Calculated properties

Task: estimate the r²SCAN+rVV10 result for AlMe2Cl adsorbed on Si(110), with one H on each top Si atom (coverage 0.80 per nm², intact).
Answer: min. d(Al–H), adsorbate Al to surface H 2.06 Å and largest Δr(Al–Cl) upon adsorption 0.023 Å

Task: estimate the r²SCAN+rVV10 result for AlEt3 adsorbed on Si0.5Ge0.5(100)-(2×1), with one H on each dimer atom (associative (non-dissociative) adsorption at 0.82 nm⁻²) (remark: one random arrangement of the alloy; at best metastable, as a reacted form is lower in r2SCAN+rVV10).
Answer: min. d(Al–H), adsorbate Al to surface H 1.95 Å and largest Δr(Al–C) upon adsorption 0.018 Å

Q: What does r²SCAN+rVV10 give for AlMe2Cl adsorbed on Ge(110), with one H on each top Ge atom (coverage 0.74 per nm², intact)?
A: The min. d(Al–H), adsorbate Al to surface H is 2.00 Å, the largest Δr(Al–Cl) upon adsorption is 0.028 Å and the largest Δr(Al–C) upon adsorption is 0.012 Å.